Relaxed structures from a DFT study of La in place of Hf paired with a vacancy of O at the 180° domain wall on (110) in polar orthorhombic (Pca21) Hf0.5Zr0.5O2

They can include metastable forms and reference structures, such as a clean host or a free molecule. Learned potentials proposed many of the starting structures, and made any amorphous part.

The defect with the wall at one place (Hf35LaO143Zr36, charge +1), relaxed in r2SCAN+rVV10:
215
Lattice="10.1258 0 0 5.0629 7.2776 0 0.0004 -2.2373 32.5797" pbc="T T T"
O 2.191 1.995 0.056
O 7.257 1.994 0.054
Zr 7.643 3.924 0.738
Zr 12.707 3.924 0.743
Zr 2.392 0.136 0.857
Zr 7.456 0.135 0.856
O 4.556 2.886 1.044
O 9.618 2.889 1.046
O 6.284 5.609 1.035
O 11.347 5.609 1.037
O 8.824 5.649 1.133
O 13.887 5.649 1.134
O 3.726 0.572 2.469
O 8.789 0.572 2.469
O 6.969 3.258 2.533
O 12.031 3.257 2.535
O 1.184 0.598 2.639
O 6.248 0.598 2.639
Hf 5.013 6.082 2.761
Hf 10.075 6.082 2.761
Hf 5.036 2.301 2.916
Hf 10.098 2.301 2.917
O 4.415 4.244 3.415
O 9.479 4.245 3.416
O 6.91 5.751 3.756
O 11.973 5.751 3.757
Zr 2.496 0.451 4.329
Zr 7.559 0.45 4.33
Zr 7.571 3.961 4.45
Zr 12.634 3.961 4.452
O 3.775 2.117 4.638
O 8.838 2.116 4.639
O 6.295 2.229 4.717
O 11.357 2.229 4.718
O 9.417 6.66 4.668
O 14.479 6.66 4.668
O 3.775 4.314 6.122
O 8.838 4.313 6.121
O 1.814 -0.164 6.16
O 6.878 -0.163 6.161
O 6.289 4.432 6.192
O 11.352 4.432 6.193
Hf 5.04 2.594 6.375
Hf 10.103 2.594 6.375
Hf 5.026 6.097 6.506
Hf 10.09 6.097 6.505
O 4.395 0.785 7.033
O 9.458 0.785 7.036
O 6.938 2.291 7.373
O 12.002 2.291 7.372
Zr 7.563 4.245 7.916
Zr 12.626 4.244 7.918
Zr 2.478 0.47 8.062
Zr 7.541 0.471 8.066
O 8.795 5.949 8.189
O 13.857 5.95 8.192
O 4.461 3.249 8.293
O 9.525 3.248 8.294
O 6.244 5.97 8.378
O 11.307 5.97 8.378
O 1.218 0.901 9.701
O 6.28 0.898 9.704
O 3.772 0.95 9.797
O 8.834 0.952 9.803
O 7.094 3.602 9.78
O 12.155 3.602 9.782
Hf 9.98 6.419 9.967
Hf 15.042 6.42 9.968
Hf 5.123 2.625 10.096
Hf 10.183 2.626 10.099
O 4.754 4.549 10.736
O 9.815 4.549 10.737
O 7.924 6.146 10.856
O 12.989 6.145 10.862
Zr 2.473 0.8 11.511
Zr 7.536 0.799 11.523
Zr 7.728 4.286 11.638
Zr 12.792 4.285 11.643
O 5.566 -0.252 11.844
O 0.503 -0.242 11.842
O 3.837 2.478 11.837
O 8.9 2.482 11.85
O 6.362 2.521 11.934
O 11.424 2.521 11.938
O 3.158 0.12 13.324
O 8.219 0.134 13.332
O 6.399 4.721 13.266
O 11.465 4.721 13.282
O 14 4.747 13.447
O 8.938 4.75 13.449
Hf 5.114 2.957 13.546
Hf 10.178 2.967 13.548
Hf 5.093 -0.829 13.703
Hf 10.141 -0.829 13.696
O 5.712 1.115 14.204
O 10.767 1.119 14.217
O 3.216 2.623 14.559
O 8.302 2.639 14.611
Zr 7.617 4.612 15.123
Zr 12.702 4.587 15.141
Zr 2.556 0.825 15.189
Zr 7.633 0.839 15.233
O 1.274 -1.013 15.428
O 6.353 -1.008 15.447
O 3.813 -0.898 15.546
O 8.882 -0.909 15.531
O 5.756 3.543 15.463
O 10.847 3.533 15.475
O 6.375 1.258 16.846
O 11.42 1.157 16.902
O 3.83 1.254 16.984
O 8.928 1.29 17.039
O 13.38 3.949 16.986
O 8.32 4.105 17
Hf 5.15 -0.491 17.144
Hf 10.138 -0.583 17.176
Hf 5.125 2.954 17.307
Hf 10.112 3.036 17.291
O 5.786 4.901 17.805
O 10.839 4.96 17.848
O 8.366 -0.903 18.265
O 3.411 -0.739 18.643
Zr 2.448 1.149 18.579
Zr 7.699 1.111 18.766
O 5.953 0.124 18.92
O 11.371 2.772 18.947
Zr 12.696 4.573 18.905
O 6.375 2.809 19.031
Zr 7.616 4.61 18.956
O 10.891 -0.041 19.089
O 3.82 2.737 19.194
O 8.903 2.913 19.157
O 8.418 0.536 20.603
O 11.449 4.688 20.618
O 6.308 4.954 20.601
O 13.928 5.007 20.707
La 5.088 -0.602 20.814
Hf 5.112 3.204 20.844
O 8.767 4.845 20.794
Hf 10.126 3.102 20.879
Hf 10.148 -0.581 20.975
O 11.098 1.323 21.279
O 5.944 1.502 21.431
O 3.359 2.714 21.892
O 8.435 2.806 22.069
Zr 7.557 4.829 22.503
Zr 12.675 4.797 22.459
Zr 7.604 1.054 22.623
O 1.231 -0.729 22.737
O 6.373 -0.829 22.845
O 8.898 -0.636 22.797
O 3.7 -0.48 22.784
Zr 2.429 1.16 22.799
O 10.944 3.58 22.822
O 5.761 3.783 22.801
O 6.278 1.412 24.244
O 11.314 1.379 24.344
O 13.368 4.233 24.263
O 8.327 4.303 24.279
O 8.834 1.509 24.43
Hf 5.037 -0.317 24.503
O 3.765 1.546 24.471
Hf 10.075 -0.354 24.555
Hf 5.059 3.194 24.654
Hf 10.095 3.208 24.667
O 5.747 5.141 25.128
O 10.773 5.141 25.137
O 3.19 -0.618 25.555
O 8.255 -0.645 25.552
Zr 7.566 1.329 26.13
Zr 2.512 1.327 26.189
Zr 12.638 4.843 26.234
Zr 7.593 4.865 26.249
O 5.729 0.243 26.43
O 6.309 3.017 26.36
O 11.364 3.015 26.367
O 10.796 0.228 26.472
O 8.846 3.143 26.482
O 3.791 3.15 26.489
O 8.293 0.737 27.935
O 6.317 5.186 27.894
O 11.378 5.187 27.887
O 3.245 0.73 27.96
O 8.866 5.33 27.976
O 13.923 5.325 27.975
Hf 5.048 3.479 28.159
Hf 10.107 3.475 28.16
Hf 5.082 -0.299 28.292
Hf 10.128 -0.302 28.307
O 5.73 1.675 28.777
O 10.795 1.676 28.784
O 8.23 3.177 29.147
O 13.293 3.171 29.149
Zr 7.599 5.129 29.714
Zr 12.66 5.123 29.711
Zr 2.566 1.355 29.88
Zr 7.629 1.357 29.863
O 1.313 -0.438 29.968
O 6.377 -0.439 29.96
O 5.64 4.134 30.067
O 10.704 4.132 30.065
O 3.867 -0.418 30.162
O 8.922 -0.415 30.162
O 3.835 1.791 31.483
O 8.897 1.793 31.478
O 6.343 1.838 31.574
O 11.405 1.839 31.58
O 8.081 4.489 31.559
O 13.144 4.487 31.557
Hf 5.197 0.032 31.763
Hf 10.255 0.033 31.766
Hf 4.994 3.513 31.891
Hf 10.057 3.513 31.891
O 0.294 -1.839 32.509
O 5.361 -1.84 32.506

The defect with the wall at one place (Hf35LaO143Zr36, charge +1), relaxed in r2SCAN+rVV10:
215
Lattice="10.1258 0 0 5.0629 7.2776 0 0.0004 -2.2373 32.5797" pbc="T T T"
O 2.245 2.023 0.021
O 7.322 2.023 0.006
Zr 7.707 3.956 0.662
Zr 12.765 3.952 0.681
Zr 2.446 0.16 0.797
Zr 7.517 0.165 0.793
O 4.605 2.905 1.002
O 9.678 2.909 0.997
O 6.339 5.633 0.993
O 11.406 5.637 0.999
O 8.88 5.676 1.084
O 13.943 5.673 1.097
O 3.775 0.596 2.425
O 8.845 0.595 2.433
O 7.01 3.265 2.464
O 12.094 3.293 2.499
O 1.241 0.626 2.61
O 6.304 0.621 2.594
Hf 5.068 6.114 2.703
Hf 10.128 6.113 2.699
Hf 5.08 2.315 2.86
Hf 10.17 2.332 2.852
O 9.525 4.269 3.35
O 4.485 4.269 3.385
O 6.975 5.79 3.7
O 12.006 5.776 3.756
Zr 2.559 0.472 4.293
Zr 7.61 0.474 4.274
Zr 7.6 3.978 4.319
Zr 12.701 3.988 4.407
O 3.835 2.143 4.593
O 8.901 2.141 4.59
O 9.492 6.715 4.614
O 14.512 6.657 4.634
O 6.359 2.232 4.699
O 11.439 2.255 4.688
O 8.87 4.425 5.966
O 1.838 -0.15 6.139
O 6.934 -0.081 6.146
O 3.819 4.297 6.115
O 6.32 4.438 6.073
O 11.397 4.429 6.205
Hf 10.14 2.614 6.294
Hf 5.08 2.607 6.35
Hf 10.182 6.161 6.44
Hf 5.049 6.121 6.469
O 4.375 0.815 6.964
O 9.466 0.792 7
O 11.873 2.271 7.527
O 6.853 2.38 7.587
Zr 7.667 4.339 7.656
Zr 12.705 4.248 7.935
Zr 2.519 0.442 8.059
Zr 7.596 0.487 8.086
O 9.307 3.244 8.052
O 8.904 5.976 8.113
O 13.953 5.914 8.179
O 4.412 3.16 8.292
O 6.343 5.884 8.334
O 11.403 6.038 8.35
O 8.796 0.625 9.776
O 3.8 0.766 9.759
O 12.294 3.686 9.823
O 1.36 0.683 9.874
O 6.308 0.973 9.88
La 10.198 2.592 10.008
Hf 5.074 6.293 10.027
Hf 10.118 6.363 10.008
Hf 4.894 2.499 10.158
O 9.092 4.665 10.447
O 4.504 4.486 10.651
O 11.866 6.014 11.114
O 6.804 5.93 11.173
Zr 7.621 0.744 11.605
Zr 2.53 0.662 11.656
O 6.358 2.723 11.734
Zr 12.731 4.269 11.785
O 3.847 2.334 11.917
Zr 7.703 4.312 11.947
O 4.343 -0.41 11.963
O 9.395 -0.4 11.973
O 8.841 2.421 12.051
O 11.498 2.542 12.075
O 6.882 0.232 13.407
O 3.896 4.54 13.415
O 1.863 0.116 13.458
O 8.974 4.607 13.483
O 6.391 4.698 13.634
O 11.466 4.717 13.562
Hf 5.145 2.847 13.676
Hf 10.198 2.837 13.703
Hf 0.042 -0.916 13.81
Hf 5.125 -0.876 13.822
O 9.527 1.026 14.32
O 4.42 1.055 14.285
O 6.988 2.554 14.667
O 12.026 2.543 14.751
Zr 7.659 4.518 15.342
Zr 12.716 4.496 15.283
Zr 2.572 0.749 15.409
Zr 7.655 0.761 15.39
O 8.929 6.204 15.534
O 13.977 6.183 15.506
O 6.384 -0.948 15.621
O 4.451 3.413 15.585
O 9.488 3.416 15.624
O 1.311 -0.966 15.661
O 3.853 1.091 17.048
O 8.914 1.082 17.048
O 6.37 1.23 17.117
O 11.43 1.221 17.146
O 6.933 3.896 17.108
O 11.997 3.922 17.096
Hf 5.127 -0.623 17.314
Hf 10.18 -0.626 17.318
Hf 5.09 2.875 17.45
Hf 10.165 2.878 17.458
O 4.44 4.846 17.931
O 9.502 4.855 17.941
O 1.937 -0.933 18.309
O 7.004 -0.923 18.298
Zr 2.573 1.021 18.873
Zr 7.633 1.026 18.866
Zr 7.605 4.529 19.032
Zr 12.667 4.532 19.021
O 3.792 2.737 19.119
O 8.859 2.736 19.12
O 4.532 0.032 19.219
O 9.588 0.028 19.225
O 6.304 2.754 19.314
O 11.373 2.761 19.318
O 6.336 4.961 20.639
O 11.4 4.966 20.634
O 2.09 0.381 20.715
O 7.152 0.385 20.712
O 8.891 5.011 20.734
O 13.954 5.01 20.732
Hf 4.975 3.203 20.919
Hf 10.041 3.204 20.921
Hf 5.178 -0.592 21.046
Hf 10.24 -0.594 21.047
O 4.811 1.332 21.663
O 9.877 1.332 21.664
O 7.98 2.928 21.789
O 13.041 2.927 21.79
Zr 7.591 4.856 22.479
Zr 12.654 4.856 22.476
Zr 2.717 1.068 22.594
Zr 7.78 1.069 22.591
O 3.888 -0.737 22.772
O 8.951 -0.737 22.77
O 5.616 3.818 22.78
O 10.68 3.821 22.78
O 1.348 -0.697 22.87
O 6.411 -0.696 22.867
O 6.447 1.502 24.204
O 11.509 1.502 24.205
O 8.268 4.187 24.269
O 13.33 4.188 24.268
O 3.925 1.527 24.375
O 8.988 1.527 24.374
Hf 5.16 -0.266 24.496
Hf 10.223 -0.266 24.497
Hf 5.137 3.23 24.651
Hf 10.201 3.23 24.651
O 10.821 5.173 25.15
O 5.758 5.173 25.15
O 3.264 -0.599 25.492
O 8.326 -0.598 25.491
Zr 2.615 1.378 26.067
Zr 7.678 1.378 26.065
Zr 7.666 4.889 26.186
Zr 12.729 4.889 26.186
O 5.821 0.309 26.403
O 10.884 0.309 26.403
O 6.398 3.044 26.373
O 11.461 3.044 26.373
O 3.879 3.156 26.452
O 8.942 3.156 26.452
O 3.298 0.761 27.896
O 8.362 0.761 27.894
O 6.399 5.239 27.857
O 11.462 5.238 27.856
O 8.949 5.356 27.928
O 14.011 5.356 27.927
Hf 5.135 3.518 28.11
Hf 10.198 3.517 28.11
Hf 5.148 -0.257 28.24
Hf 10.212 -0.257 28.241
O 5.782 1.709 28.768
O 10.844 1.708 28.769
O 8.3 3.214 29.107
O 13.364 3.214 29.109
Zr 7.676 5.167 29.653
Zr 12.738 5.167 29.652
Zr 2.635 1.394 29.802
Zr 7.697 1.392 29.796
O 1.382 -0.405 29.926
O 6.443 -0.405 29.924
O 5.716 4.17 30.029
O 10.778 4.17 30.027
O 3.932 -0.385 30.114
O 8.994 -0.387 30.111
O 3.895 1.817 31.441
O 8.96 1.82 31.434
O 6.405 1.869 31.532
O 11.469 1.869 31.537
O 8.149 4.526 31.516
O 13.21 4.517 31.515
Hf 5.26 0.061 31.704
Hf 10.323 0.06 31.701
Hf 5.053 3.544 31.831
Hf 10.123 3.546 31.833
O 0.355 -1.811 32.474
O 5.43 -1.81 32.469

The defect with the wall at one place (Hf35LaO143Zr36, charge +1), relaxed in r2SCAN+rVV10:
215
Lattice="10.1258 0 0 5.0629 7.2776 0 0.0004 -2.2373 32.5797" pbc="T T T"
O 2.203 2.002 0.043
O 7.265 2.002 0.044
Zr 7.652 3.933 0.72
Zr 12.715 3.933 0.719
Zr 2.402 0.144 0.837
Zr 7.464 0.144 0.838
O 4.566 2.897 1.032
O 9.629 2.897 1.032
O 6.292 5.617 1.024
O 11.355 5.617 1.025
O 8.832 5.656 1.123
O 13.895 5.656 1.122
O 3.736 0.579 2.457
O 8.799 0.58 2.458
O 6.982 3.266 2.522
O 12.045 3.265 2.52
O 1.195 0.606 2.626
O 6.258 0.607 2.628
Hf 5.023 6.092 2.742
Hf 10.086 6.092 2.743
Hf 5.049 2.311 2.897
Hf 10.111 2.31 2.897
O 4.43 4.254 3.406
O 9.493 4.254 3.407
O 6.921 5.761 3.746
O 11.986 5.761 3.745
Zr 2.509 0.46 4.311
Zr 7.571 0.46 4.312
Zr 7.585 3.971 4.431
Zr 12.647 3.969 4.427
O 3.79 2.124 4.625
O 8.852 2.125 4.627
O 6.311 2.238 4.705
O 11.371 2.236 4.704
O 9.43 6.668 4.657
O 14.493 6.67 4.657
O 1.833 -0.159 6.15
O 6.891 -0.154 6.15
O 3.788 4.322 6.106
O 8.851 4.325 6.112
O 6.301 4.44 6.182
O 11.363 4.441 6.177
Hf 5.054 2.602 6.354
Hf 10.115 2.603 6.355
Hf 5.043 6.109 6.487
Hf 10.103 6.108 6.491
O 4.41 0.792 7.025
O 9.473 0.794 7.026
O 6.949 2.3 7.369
O 12.012 2.298 7.353
Zr 7.576 4.257 7.897
Zr 12.642 4.255 7.885
Zr 2.495 0.483 8.047
Zr 7.557 0.48 8.05
O 8.813 5.959 8.192
O 13.874 5.957 8.175
O 4.472 3.249 8.275
O 9.529 3.25 8.283
O 6.262 5.985 8.371
O 11.325 5.978 8.367
O 1.237 0.905 9.697
O 6.305 0.907 9.703
O 12.164 3.581 9.743
O 3.788 0.963 9.789
O 8.847 0.952 9.792
O 7.097 3.632 9.769
Hf 10.005 6.437 9.957
Hf 15.053 6.432 9.95
Hf 5.138 2.628 10.074
Hf 10.196 2.623 10.076
O 4.725 4.549 10.69
O 9.855 4.558 10.72
O 12.974 6.157 10.84
O 7.968 6.173 10.889
Zr 2.483 0.816 11.513
Zr 7.557 0.789 11.533
Zr 7.766 4.297 11.616
Zr 12.797 4.28 11.566
O 0.486 -0.222 11.833
O 5.571 -0.207 11.847
O 3.843 2.484 11.836
O 8.911 2.473 11.826
O 6.388 2.529 11.922
O 11.433 2.525 11.938
O 11.467 4.725 13.225
O 6.429 4.806 13.15
O 8.216 0.085 13.367
O 3.175 0.265 13.384
O 13.997 4.709 13.374
O 8.97 4.76 13.444
Hf 10.145 2.915 13.55
Hf 5.168 3.01 13.5
Hf 10.174 -0.845 13.699
Hf 5.036 -0.74 13.7
O 10.777 1.098 14.217
O 5.724 1.176 14.266
O 8.32 2.576 14.589
Zr 12.57 4.653 14.93
O 3.372 2.752 15.013
Zr 7.696 4.609 15.133
Zr 2.534 0.824 15.332
Zr 7.626 0.782 15.278
O 5.921 3.669 15.254
O 1.31 -0.981 15.427
O 6.298 -1.021 15.363
O 10.871 3.468 15.438
O 3.828 -0.877 15.539
O 8.88 -1.059 15.566
O 6.383 0.915 16.992
O 11.362 1.18 16.976
O 8.386 4.001 16.96
O 8.861 1.217 17.068
Hf 10.169 -0.582 17.216
O 3.7 1.058 17.163
La 5.081 2.892 17.159
Hf 5.062 -0.676 17.252
Hf 10.138 2.911 17.345
O 11.063 4.807 17.666
O 5.92 4.986 17.807
O 8.403 -1.071 18.253
O 3.354 -0.985 18.428
Zr 7.603 1.015 18.826
Zr 2.489 1.044 18.871
Zr 7.59 4.544 18.988
O 11.349 2.758 19.11
O 3.694 3.012 19.137
O 5.867 -0.199 19.19
O 10.814 -0.003 19.168
O 6.362 2.661 19.208
O 8.889 2.854 19.159
Zr 12.547 4.649 19.163
O 8.296 0.443 20.63
O 3.256 0.514 20.646
O 6.267 4.904 20.606
O 11.304 4.873 20.705
O 8.826 4.998 20.798
O 13.883 5.034 20.836
Hf 10.071 3.136 20.919
Hf 5.03 3.171 20.863
Hf 5.024 -0.578 21.034
Hf 10.113 -0.592 21.02
O 5.707 1.353 21.503
O 10.804 1.352 21.497
O 8.255 2.839 21.919
O 3.189 2.866 21.92
Zr 7.556 4.82 22.493
Zr 2.522 1.082 22.619
Zr 7.567 1.06 22.604
Zr 12.629 4.818 22.551
O 1.241 -0.768 22.723
O 6.295 -0.77 22.731
O 5.726 3.724 22.787
O 10.796 3.708 22.83
O 3.778 -0.634 22.854
O 8.849 -0.628 22.861
O 6.312 1.397 24.263
O 11.376 1.396 24.271
O 8.292 4.238 24.28
O 13.37 4.231 24.303
O 3.796 1.534 24.375
O 8.854 1.529 24.377
Hf 5.05 -0.315 24.526
Hf 10.116 -0.311 24.523
Hf 5.075 3.193 24.654
Hf 10.121 3.19 24.67
O 5.755 5.153 25.107
O 10.822 5.154 25.114
O 3.217 -0.619 25.554
O 8.28 -0.624 25.556
Zr 2.535 1.34 26.113
Zr 7.596 1.335 26.111
Zr 7.6 4.858 26.225
Zr 12.666 4.856 26.241
O 5.742 0.265 26.442
O 10.806 0.265 26.445
O 6.327 3.022 26.361
O 11.389 3.023 26.371
O 3.813 3.13 26.476
O 8.868 3.135 26.477
O 3.234 0.741 27.931
O 8.299 0.741 27.93
O 6.326 5.199 27.876
O 11.388 5.202 27.882
O 8.876 5.331 27.962
O 13.94 5.33 27.965
Hf 5.063 3.484 28.147
Hf 10.123 3.486 28.151
Hf 5.078 -0.286 28.282
Hf 10.143 -0.286 28.282
O 5.727 1.684 28.787
O 10.787 1.684 28.79
O 8.236 3.186 29.136
O 13.299 3.186 29.135
Zr 7.607 5.138 29.694
Zr 12.67 5.138 29.698
Zr 2.573 1.366 29.846
Zr 7.637 1.365 29.846
O 1.319 -0.431 29.952
O 6.382 -0.43 29.953
O 3.869 -0.408 30.147
O 8.931 -0.409 30.148
O 5.651 4.144 30.055
O 10.713 4.144 30.057
O 3.842 1.8 31.467
O 8.905 1.799 31.467
O 8.089 4.496 31.545
O 13.152 4.496 31.546
O 6.351 1.847 31.566
O 11.413 1.847 31.566
Hf 5.202 0.041 31.744
Hf 10.265 0.041 31.744
Hf 5.003 3.521 31.874
Hf 10.065 3.521 31.875
O 0.305 -1.83 32.497
O 5.367 -1.83 32.498

The defect with the wall at one place (Hf35LaO143Zr36, charge +1), relaxed in r2SCAN+rVV10:
215
Lattice="10.1258 0 0 5.0629 7.2776 0 0.0004 -2.2373 32.5797" pbc="T T T"
O 2.205 2.004 0.041
O 7.268 2.003 0.041
Zr 7.653 3.935 0.716
Zr 12.716 3.935 0.717
Zr 2.403 0.145 0.833
Zr 7.465 0.145 0.833
O 4.569 2.902 1.028
O 9.632 2.902 1.028
O 6.293 5.618 1.021
O 11.356 5.618 1.022
O 8.832 5.657 1.119
O 13.895 5.658 1.119
O 3.738 0.586 2.447
O 8.8 0.587 2.447
O 6.982 3.271 2.519
O 12.045 3.27 2.519
O 1.194 0.614 2.624
O 6.257 0.613 2.624
Hf 5.021 6.099 2.736
Hf 10.084 6.099 2.736
Hf 5.048 2.318 2.892
Hf 10.111 2.319 2.892
O 4.425 4.261 3.404
O 9.488 4.261 3.403
O 6.915 5.765 3.743
O 11.976 5.765 3.745
Zr 2.507 0.471 4.305
Zr 7.57 0.471 4.304
Zr 7.582 3.983 4.426
Zr 12.644 3.983 4.428
O 3.785 2.135 4.619
O 8.848 2.136 4.62
O 9.424 6.673 4.646
O 14.485 6.673 4.644
O 6.304 2.255 4.707
O 11.366 2.258 4.708
O 1.825 -0.131 6.125
O 6.888 -0.134 6.128
O 3.778 4.332 6.112
O 8.843 4.335 6.113
O 6.293 4.446 6.201
O 11.357 4.446 6.209
Hf 5.037 2.612 6.348
Hf 10.099 2.616 6.348
Hf 5.037 6.125 6.481
Hf 10.101 6.126 6.481
O 4.375 0.796 6.989
O 9.438 0.798 6.987
O 6.888 2.305 7.397
O 11.948 2.306 7.398
Zr 7.561 4.275 7.908
Zr 12.634 4.272 7.916
Zr 2.504 0.51 8.047
Zr 7.576 0.507 8.043
O 8.846 5.947 8.216
O 13.913 5.941 8.21
O 4.362 3.197 8.28
O 9.41 3.187 8.289
O 6.297 6.062 8.308
O 11.364 6.054 8.318
O 8.849 0.822 9.731
O 3.779 0.875 9.72
O 6.867 3.692 9.748
O 1.225 0.986 9.813
O 6.3 0.976 9.809
O 11.956 3.646 9.763
Hf 5.055 6.41 9.975
Hf 10.102 6.436 9.955
Hf 5.031 2.643 10.092
Hf 10.104 2.636 10.087
O 4.382 4.604 10.629
O 9.492 4.62 10.634
O 6.98 6.155 10.939
O 11.986 6.111 10.979
Zr 2.504 0.803 11.541
Zr 7.578 0.76 11.526
Zr 7.588 4.328 11.606
Zr 12.601 4.292 11.633
O 3.752 2.494 11.824
O 8.799 2.482 11.754
O 9.509 -0.269 11.932
O 4.435 -0.206 11.896
O 6.298 2.531 11.946
O 11.317 2.534 12.022
O 6.323 4.827 13.156
O 11.319 4.724 13.31
O 7.011 0.152 13.393
O 13.853 4.628 13.416
O 8.837 4.749 13.428
O 2.021 0.313 13.459
Hf 5.072 3.019 13.498
Hf 9.89 2.904 13.559
Hf 5.053 -0.777 13.716
Hf 0.052 -0.887 13.761
O 9.692 1.023 14.332
O 4.635 1.21 14.342
O 7.832 2.643 14.47
Zr 12.432 4.647 15.036
O 5.647 3.849 15.248
Zr 7.572 4.61 15.18
Zr 7.723 0.753 15.284
Zr 2.659 0.825 15.39
O 10.586 3.429 15.394
O 3.82 -0.961 15.469
O 1.301 -0.896 15.547
O 6.277 -0.944 15.498
O 13.918 6.176 15.481
O 3.059 2.909 15.566
O 6.443 0.986 16.966
O 11.416 1.208 16.973
O 8.278 3.896 16.955
O 8.911 1.179 17.115
Hf 10.186 -0.584 17.235
O 3.787 0.972 17.229
La 5.075 2.895 17.17
Hf 5.116 -0.664 17.27
Hf 10.132 2.886 17.363
O 11.086 4.754 17.62
O 5.906 4.974 17.854
O 8.39 -1.105 18.214
O 3.386 -1.054 18.422
Zr 7.618 1.019 18.83
Zr 2.509 1.032 18.88
Zr 7.587 4.524 18.997
O 11.361 2.734 19.137
Zr 12.562 4.616 19.148
O 5.895 -0.223 19.173
O 10.83 -0.014 19.166
O 6.372 2.637 19.248
O 8.903 2.847 19.167
O 3.703 2.974 19.153
O 8.311 0.423 20.626
O 3.263 0.478 20.648
O 6.279 4.893 20.623
O 11.318 4.861 20.693
O 8.841 4.975 20.816
O 13.895 5.015 20.823
Hf 10.087 3.12 20.925
Hf 5.044 3.153 20.871
Hf 5.036 -0.604 21.035
Hf 10.127 -0.609 21.026
O 5.711 1.324 21.509
O 10.814 1.33 21.506
O 3.198 2.845 21.921
O 8.264 2.817 21.924
Zr 7.568 4.802 22.498
Zr 12.644 4.799 22.544
Zr 7.578 1.04 22.602
Zr 2.534 1.062 22.624
O 1.254 -0.785 22.734
O 6.309 -0.794 22.731
O 5.737 3.703 22.793
O 10.81 3.695 22.83
O 3.794 -0.651 22.855
O 8.863 -0.648 22.857
O 6.324 1.38 24.263
O 11.388 1.383 24.272
O 8.303 4.221 24.285
O 13.379 4.218 24.303
O 3.807 1.519 24.377
O 8.866 1.513 24.376
Hf 5.062 -0.33 24.526
Hf 10.127 -0.324 24.525
Hf 5.084 3.178 24.658
Hf 10.132 3.176 24.67
O 5.763 5.139 25.111
O 10.829 5.14 25.118
O 3.225 -0.631 25.553
O 8.288 -0.637 25.554
Zr 2.544 1.328 26.113
Zr 7.606 1.323 26.109
Zr 7.61 4.846 26.226
Zr 12.675 4.844 26.239
O 5.75 0.256 26.443
O 10.814 0.254 26.445
O 6.337 3.009 26.363
O 11.399 3.011 26.373
O 3.821 3.119 26.477
O 8.878 3.122 26.478
O 3.24 0.731 27.931
O 8.304 0.731 27.93
O 6.333 5.191 27.875
O 11.396 5.194 27.88
O 8.884 5.323 27.96
O 13.948 5.322 27.963
Hf 5.07 3.477 28.147
Hf 10.13 3.478 28.15
Hf 5.085 -0.294 28.282
Hf 10.149 -0.294 28.281
O 5.731 1.677 28.787
O 10.791 1.677 28.79
O 8.24 3.18 29.134
O 13.303 3.18 29.133
Zr 7.612 5.133 29.691
Zr 12.676 5.133 29.694
Zr 2.578 1.361 29.845
Zr 7.642 1.36 29.844
O 1.324 -0.436 29.952
O 6.387 -0.436 29.953
O 3.873 -0.413 30.147
O 8.936 -0.414 30.148
O 5.654 4.141 30.054
O 10.717 4.141 30.055
O 3.845 1.798 31.464
O 8.908 1.798 31.464
O 8.093 4.495 31.543
O 13.156 4.494 31.544
O 6.354 1.846 31.562
O 11.417 1.847 31.564
Hf 5.206 0.04 31.741
Hf 10.269 0.04 31.741
Hf 5.005 3.52 31.871
Hf 10.067 3.52 31.872
O 0.307 -1.83 32.495
O 5.37 -1.83 32.495
